Computed values

crystal  space group  functional  result
DyAl3C3(011) surface  Pnma, no. 62  r2SCAN+rVV10  γ_surf 1.91 J/m²
YbNiInGa  Pnma  r2SCAN meta-GGA  bulk modulus B 77 GPa